First-principles data

formula & symmetry & system & functional & remark & result \\
\hline
the reaction Mo(CH2CHCH2)Cp(CO)2* → Mo(CH2CHCH2)(CO)2* + (Cp)* on Mo(110) & - & - & RPBE//rev-vdW-DF2 & this method puts whole depositions too far uphill & ΔE_rxn (species adsorbed separately) -0.42 eV \\
Au_2 cluster on the clean TaC(100) surface & - & lowest-energy non-flat-lying structure & r2SCAN+rVV10 & - & shortest Au-Au distance in the cluster 2.49 Å; distance to the nearest surface C atom 2.07 Å; Σq_Bader over the cluster atoms -0.46 e; total Hirshfeld spin moment of the cluster 0.0 Bohr magnetons; adhesion energy relative to the free cluster frozen in its supported geometry (positive = bound) 2.91 eV \\
aluminium nitride & - & vacancy–beryllium complex (V_Al–Be_Al), μ_tot(q = +2) = 2 μB, μ_tot(q = +1) = 1 μB & DD-r2SCAN & the same atoms are lower as another defect & charge-state transition level (1+/2+) referenced to the VBM 1.42 eV; charge-state transition level (1+/2+) under the CBM 5.22 eV \\
a-InGaZnO (In:Ga:Zn = 2:1:1) & - & O atom (bonded to 2 In and 1 Ga; 3.40 Å from the defect) at an O vacancy (charge 0; the missing O was bonded to 2 In, 1 Ga and 1 Zn; nearest metals Zn at 1.4 Å, In at 2.3 Å, In at 2.4 Å, Ga at 2.4 Å and Zn at 3.5 Å) & DFT-r2SCAN & such values missed their lab check; a learned potential made the glass; it may ionize in a larger cell & C_Q(¹⁷O) 3.50 MHz; quadrupole asymmetry parameter η 0.21 \\
copper & - & substitutional vanadium & DFT-PBEsol & - & local magnetic moment on the solute atom 1.5 Bohr magnetons; ΔM_tot (defective minus pristine cell) 2.3 Bohr magnetons \\
the gas-phase dissociative electron attachment e⁻ + CoH(CO)3 → Co(CO)3 + H⁻ & - & - & ωB97M-V//ωB97X-D3(BJ) & not checked against measurements; unsure, as CCSD(T) disagrees; the double hybrid and the other functionals disagree & 0 K thermochemical limit for the reaction 1.46 eV \\
[ZrCl4(H2O)2] in aqueous solution & - & octahedral structure, 2S + 1 = 1 & ωB97M-V/SMD//B3LYP-D4 with no outer waters & - & smallest WBI between Zr and a bonded Cl atom 0.79; highest Wiberg bond index (WBI) between Zr and Cl 0.92; lowest Zr–H2O bond order (Wiberg) 0.33; highest Wiberg bond index (WBI) between Zr and a coordinated water molecule 0.36 \\
gaseous Nb(HCOO)F4 & - & - & ωB97X-D3(BJ) & - & total dipole moment 2.01 D \\
gallium(III) arsenide & - & beryllium-for-gallium substitution (Be_Ga) & DFT-r2SCAN & - & Bader charge of the Be atom in charge state -1 1.57 e \\
a-HfO2 with an OH site density of 6.7 sites/nm² & - & reaction HfCl4 → HfCl3* + Cl* at a full inhibitor layer of acetic acid (bound by AcOH + OH* → C2H3O2* + H2O; 6.7 per nm²), surface cell area 1.19 nm², p = 10 Pa & transition-state theory on r2SCAN+rVV10 & not checked against measurements; from a constrained structure, not a true saddle; one patch of a glass that a learned potential made; other bonds change too; with estimated vibrations & activation energy of the reaction from the adsorbed state, from the local Arrhenius slope at 250 °C 4.21 eV; log10 of the frequency factor for reaction of the adsorbed molecule in s⁻¹ at 250 °C 13.1; lg(k/s⁻¹) for the reaction starting from the adsorbed state, 250 °C -27.4; log10 of the reaction probability at 250 °C -31.9 \\
interstitial H in amorphous In-Zn oxide (In:Zn = 2:1) & - & charge -1, with H bonded to In at 1.82 Å, In at 1.87 Å, and 2.56 Å from the nearest O & DFT-r2SCAN & a learned potential made the glass; this method's wavenumbers just missed their lab check & highest-frequency H vibrational mode (harmonic) 1763 cm⁻¹; Q_B(H) -0.44 e \\
SiH4 + F → SiH3 + HF reaction with all species adsorbed on W(110) & - & - & optB88-vdW//rev-vdW-DF2 & the same calculation in rev-vdW-DF2 missed its lab check; probably too high; only an estimate, as no saddle converged & activation energy E_a (reference: reactants adsorbed separately) 1.33 eV \\
amorphous InGaZnO4 (cooled at 3 K/ps) & - & In atom (bonded to 7 O; to 6 O without the defect; 3.65 Å from the defect) at an O vacancy (charge 0; the missing O was bonded to 2 Ga and 1 Zn; nearest metals Ga at 1.4 Å, Zn at 1.4 Å, Ga at 2.1 Å, Zn at 3.5 Å and Zn at 3.6 Å) & DFT-r2SCAN & such values missed their lab check, which had only other elements; a learned potential made the glass & ¹¹⁵In NQCC (C_Q) -73 MHz; quadrupole asymmetry parameter η 0.56 \\
h-zirconium ruthenium phosphide & - & geometry optimized at the r²SCAN level & HSE06 + Boltzmann transport with a constant mean free path & the same calculation in r2SCAN missed its lab check; so anisotropic that a polycrystal's value can lie far from the mean & Hall carrier density at 295 K from the absolute value of the average Hall coefficient 1.25 ×10²² cm⁻³; Hall mobility μ_H at 295 K per nanometer of mean free path 2.67 cm²/Vs \\
atomic C adsorbed on Ru(0001) precovered with 11.8 F per nm² & - & 1.02 nm² cell & r2SCAN+rVV10//rev-vdW-DF2 & the same calculation in rev-vdW-DF2 missed its lab check on clean surfaces & formation energy relative to CH4(g) and H2(g) 2.72 eV; coverage-induced change in adsorption energy from the clean surface (positive if weaker) 1.59 eV \\
W2N & I41/amd & randomly placed Al atoms on W sites, 3.1 per 100 lattice sites, or 5% of the W sites, atoms at rest, averaged over directions & PBEsol + Kubo-Greenwood & not checked against measurements & residual (zero-temperature) resistivity 57.2 μΩ-cm; residual electrical resistivity normalized by defect concentration 18 μΩ cm per % of sites \\
gas-phase ion-pair formation e⁻ + Zn(iBu) → Zn⁺ + iBu⁻ + e⁻ & - & - & B2GP-PLYP-D3(BJ)//ωB97X-D3(BJ) & not checked against measurements & 0 K thermochemical limit for the reaction 9.83 eV \\
molybdenum monophosphide & P-6m2 & geometry optimized at the r²SCAN level & r2SCAN + Boltzmann transport with a constant mean free path & this method missed its lab check; the mean Hall coefficient's sign depends on the scattering that is assumed & low-field Hall coefficient R_0 for H ∥ a at T = 295 K 1.71 ×10⁻¹⁰ m³/C; low-field ordinary Hall coefficient R_H at 295 K for B ∥ c -2.36 ×10⁻¹⁰ m³/C; ordinary Hall effect (OHE) coefficient averaged over orientations at 295 K (weak field, negative for electrons) 0.352 ×10⁻¹⁰ m³/C \\
gaseous Re(OH)4 & - & name: tetrahydroxorhenium & ωB97X-D3(BJ) & - & Hirshfeld charge q(Re) 0.51 e; sum of the O and H Hirshfeld charges in each hydroxo ligand -0.13 e; spin population (Hirshfeld) of the rhenium atom 0.80; spin population of each hydroxido ligand (Hirshfeld) 0.05 \\
electron-impact dissociative attachment of InClI gas forming InI and Cl⁻ & - & - & PBE0-D3(BJ)//ωB97X-D3(BJ) & not checked against measurements & 0 K thermochemical limit for the reaction -1.43 eV \\
gas-phase reaction [ZnClBr]2 → 2 ZnClBr & - & - & ωB97M(2)//PBE0-D3(BJ) & not checked against measurements & enthalpy of dissociation at 298 K 86.4 kJ mol⁻¹ \\
twin boundary on the (201) plane of β-Ga2O3 & - & - & DFT-r2SCAN & not checked against measurements; may depend on the cell's size & σ_GB (grain boundary energy) 1.053 J/m²; V_exc/A 0.26 Å \\
ion-pair production in the gas phase (e + HfH3Cl → HfH2Cl⁺ + H⁻ + e) & - & - & ωB97M-V//ωB97X-D3(BJ) & not checked against measurements & 0 K thermochemical limit for the reaction 10.01 eV \\
a-InGaZnO (In:Ga:Zn = 2:1:2) & - & O atom (neighbours Zn at 1.98 Å (which has 4 O), Zn at 2.03 Å (5 O), In at 2.15 Å (6 O), In at 2.23 Å (5 O); 2.99 Å from the defect) at interstitial H (charge -1; as H on metal; nearest metals Zn at 1.8 Å, In at 1.8 Å, Zn at 3.0 Å, Ga at 3.0 Å and In at 3.0 Å) & HSE06 on r2SCAN geometries & such values missed their lab check; a learned potential made the glass; usually not the lowest form at this charge; includes a lasting rearrangement of the glass & C_Q(¹⁷O) 2.06 MHz; quadrupole asymmetry parameter η 0.62 \\
Al(CH3)Br on Al-terminated Al3Ta(110) & - & - & r2SCAN+rVV10//rev-vdW-DF2 & the same calculation in rev-vdW-DF2 missed its lab check & formation energy relative to Al(s), HBr(g), CH4(g) and H2(g) -1.56 eV \\
interstitial O in amorphous In-Ga oxide (In:Ga = 1:5) & - & at a site where it rests at charge 0 as a peroxide ion, with O bonded to Ga at 1.99 Å, Ga at 2.07 Å, and O bonded to Ga at 1.88 Å, Ga at 2.34 Å, Fermi level at the conduction band minimum, against ½O2 & HSE06 (relaxed in HSE06) & a learned potential made the glass; not checked against measurements, and a related check on crystals missed; one site in one model; a lower form of another sort isn't counted & ΔE_f (charge -1) -0.67 eV \\
single Cu atom adsorbed on Pd(111) & - & - & transition-state theory on r2SCAN+rVV10 with PBEsol's prefactor & this method missed its lab check on barriers; the slab's magnetism may be an artefact & jump rate per path along the easiest diffusion direction at 25 °C 1.6e+10 s⁻¹; jump rate per path along the easiest diffusion direction at 100 °C 4.4e+10 s⁻¹ \\
O2 on Rh(111) at an initial Cp coverage of 1.3 nm⁻² & - & surface cell area 1.57 nm² & rev-vdW-DF2 & - & net adsorbate charge (Bader partitioning of the electron density) -0.81 e; ΔΦ (after minus before adsorption) 0.16 eV; upper end of the adsorbate's harmonic vibrational spectrum 656 cm⁻¹ \\
α-cristobalite SiO2(101) with 4.9 single silanols per nm² & - & etch step (*O)2SiF2 + HCl(g) + NH3(g) → (*O)SiClF2 + *OH + NH3(g) (HCl breaking the Si-O back bond, with NH3 as the proton's relay; once the site has reacted with 1 HF), 1.63 nm² cell & r2SCAN+rVV10 & - & Si–Cl distance of the newly created bond at the product geometry 2.01 Å; O–H distance of the newly created bond at the product geometry 0.96 Å \\
the gas-phase reaction HfI4 → HfI3 + I & - & - & optB88-vdW//PBE0-D3(BJ) & not checked against measurements & reaction enthalpy Δ_rH at T = 298 K 353.9 kJ mol⁻¹ \\
w-AlN:Dy with Dy at 33.3% of cation sites & - & zero stress, one Al32Dy16N48 special quasirandom structure (SQS) & r2SCAN+rVV10 & - & cell volume normalized per cation site 25.09 Å^3; axial ratio 1.554; mean u parameter 0.3910 \\
amorphous InZnO_x (In/Zn = 1/3) & - & Zn atom (bonded to 4 O at 1.93 to 2.07 Å), quenched structure 2, no defects & r2SCAN with semicore states & such values missed their lab check; a learned potential made the glass & ⁶⁷Zn quadrupole coupling C_Q (eQV_zz/h) 22.4 MHz \\